Calculated properties

reaction Ru(dmbd)(CO)3* → Ru(CO)3* + dmbd* on Ru(0001) precovered with 7.5 O per nm², 1.59 nm² cell, dmbd: 2,3-dimethylbutadiene | rev-vdW-DF2 (remark: this method missed its lab check on clean surfaces' barriers; an adsorbed state may be short-lived; a lower path may have been missed; only an estimate, as no saddle converged) | activation energy from the adsorbed reactant 1.70 eV